{"formula": "TlLa3O6", "sg": "Cmc21", "xc": "HSE06", "theoretical band gap [eV]": 3.16}
{"formula": "AsGeNi6", "sg": "P4/mmm", "xc": "r2SCAN", "width of hyperbolic range [eV]": 0.00, "mean interband ε2 from 800 to 2500 nm": 45}
{"formula": "Cl6LiTlZr", "sg": "P-31c", "xc": "r2SCAN+rVV10", "field gradient Vzz (Zr) [×10²¹ V/m²]": -0.73, "field gradient's asymmetry (Zr)": 0.00, "quadrupole coupling size (Zr) [MHz]": 3.12, "highest NQR line (Zr) [MHz]": 0.936, "field gradient Vzz (Cl) [×10²¹ V/m²]": 5.68, "field gradient's asymmetry (Cl)": 0.30}
{"formula": "Br6GaLiRb2", "sg": "Fm-3m", "xc": "r2SCAN+rVV10 shifted to the HSE06 gap", "direct absorption at 589 nm [per μm]": 0.00, "efficiency of an ideal solar cell 0.5 μm thick by direct absorption [%]": 4.1}
{"formula": "CsO8ScTe3", "sg": "P-1", "xc": "r2SCAN", "mean Bader basin volume (Cs) [Å³]": 36.6, "mean Bader basin volume (Sc) [Å³]": 8.5, "mean Bader basin volume (Te) [Å³]": 19.2, "mean Bader basin volume (O) [Å³]": 16.4}
{"formula": "Al2La3Mg4", "sg": "C2/m", "xc": "r2SCAN", "states at the Fermi level per eV per atom of its element (La 5d)": 1.23, "states at the Fermi level per eV per atom of its element (La 4f)": 0.096, "states at the Fermi level per eV per atom of its element (Al 3p)": 0.59}
{"formula": "Ti12Ga3Sn", "sg": "Pmmm", "xc": "r2SCAN", "largest spin moment within a sphere [μB]": 0.69}
{"formula": "HfLiS4Y", "sg": "Imma", "xc": "r2SCAN", "cohesive energy with spin-orbit coupling [eV/atom]": 5.33}
{"formula": "GaGeRbSe3", "sg": "Cmcm", "xc": "HSE06", "theoretical band gap [eV]": 1.00}
{"formula": "CrSe6Sn2Tl3", "sg": "C2/m", "xc": "r2SCAN+rVV10", "sizes of spin moments (with spin-orbit coupling, Cr) [μB]": 2.78, "net spin moment (with spin-orbit coupling) [μB per formula unit]": 2.17}
{"formula": "Sr2NiRhO6", "sg": "P21/c", "xc": "HSE06", "theoretical band gap [eV]": 1.28}
{"formula": "Cr3Pd13", "sg": "Amm2", "xc": "r2SCAN", "magnetic moment [μB per atom]": 0.00}
{"formula": "ZnIn2TiO6", "sg": "R3", "xc": "HSE06", "theoretical least direct gap [eV]": 4.20, "theoretical band gap with spin-orbit coupling [eV]": 4.00}
{"formula": "Ga4Ru5V", "sg": "P4/mmm", "case": "99Ru Mössbauer spectrum", "xc": "r2SCAN", "mean isomer shift against Ru metal [mm/s]": -0.45}
{"formula": "Sc8P3NSe4", "sg": "R-3m", "xc": "r2SCAN", "mean Bader basin volume (Sc) [Å³]": 10.8, "mean Bader basin volume (P) [Å³]": 26.5, "mean Bader basin volume (N) [Å³]": 18.0, "mean Bader basin volume (Se) [Å³]": 28.4}
{"formula": "Ca3Mg7Pt4", "sg": "C2/m", "xc": "r2SCAN", "permittivity at 633 nm (ε1)": -13, "permittivity at 633 nm (ε2)": 15}
{"formula": "AuCoMn2", "sg": "P4/mmm", "xc": "r2SCAN", "largest spin moment within a sphere [μB]": 3.79}
{"formula": "BaSrMgTe3", "sg": "Pnma", "xc": "r2SCAN+rVV10 shifted to the HSE06 gap", "refractive index at long wavelengths": 2.44, "electronic permittivity": 5.94, "refractive index at 589 nm": 2.63, "birefringence at long wavelengths": 0.007, "birefringence at 589 nm": 0.015, "onset of direct absorption at 1 per μm [eV]": 2.68}
{"formula": "Ce2Ni3Os", "sg": "R-3m", "xc": "r2SCAN", "permittivity at 633 nm (ε1)": -3.9, "permittivity at 633 nm (ε2)": 37}
{"formula": "BaGe2MgPt", "sg": "I-4m2", "xc": "r2SCAN", "electrons per atom (filled shells, Ge 4p)": 3.5, "band centre from the Fermi level (filled shells, Ge 4p) [eV]": -2.43}
{"formula": "Co5In6", "sg": "Immm", "xc": "r2SCAN", "magnetic moment [μB per atom]": 0.00}
{"formula": "Cd2Mg2Se3Te", "sg": "C2", "xc": "GW (G₀W₀@r2SCAN)", "theoretical least direct gap [eV]": 2.93, "quasiparticle weight at valence top": 0.78, "quasiparticle weight at conduction bottom": 0.81, "theoretical band gap with spin-orbit coupling [eV]": 2.79, "theoretical least direct gap with spin-orbit coupling [eV]": 2.79}
{"formula": "MgSr2Zn3", "sg": "Fmmm", "xc": "r2SCAN", "interband ε2 (3 eV)": 4.4, "interband ε2 (5 eV)": 2.8}
{"formula": "Pt3Sn4", "sg": "C2/m", "xc": "r2SCAN", "volume [Å³ per atom]": 20.9}
{"formula": "CsS2Yb", "sg": "R-3m", "xc": "r2SCAN+rVV10", "mean Bader basin volume (Cs) [Å³]": 34.6, "mean Bader basin volume (Yb) [Å³]": 14.7, "mean Bader basin volume (S) [Å³]": 31.3}
{"formula": "Cu2InY2", "sg": "Cmmm", "xc": "r2SCAN", "nearest neighbours (Cu–Cu) [Å]": 2.49, "nearest neighbours (Cu–In) [Å]": 2.82, "nearest neighbours (Y–Cu) [Å]": 2.94}
{"formula": "SrTe2", "sg": "Pnma", "xc": "r2SCAN+rVV10", "volume [Å³ per atom]": 33.0}
{"formula": "MgN2V", "sg": "P2/c", "xc": "r2SCAN", "formation energy [eV per atom]": -1.18}
{"formula": "Ca2Ga12Pd", "sg": "P4/mmm", "xc": "r2SCAN", "nearest neighbours (Ga–Ga) [Å]": 2.44, "nearest neighbours (Pd–Ga) [Å]": 2.56, "nearest neighbours (Ca–Ga) [Å]": 3.19}
{"formula": "F6Fr2InK", "sg": "Fm-3m", "xc": "r2SCAN shifted to the HSE06 gap", "onset of direct absorption at 10 per μm [eV]": 8.29, "direct absorption at 589 nm [per μm]": 0.00, "efficiency of an ideal solar cell 0.5 μm thick by direct absorption [%]": 0.0}
{"formula": "CuRhSc3", "sg": "Cmcm", "xc": "r2SCAN", "reflectance (450 nm) [%]": 32, "reflectance (550 nm) [%]": 42, "reflectance (633 nm) [%]": 51, "reflectance (650 nm) [%]": 53}
{"formula": "FePt2Zn", "sg": "I4/mmm", "xc": "r2SCAN", "resistivity times mean free path along worst axis [×10⁻¹⁶ Ω m²]": 19.9, "spin polarisation of current [%]": 83}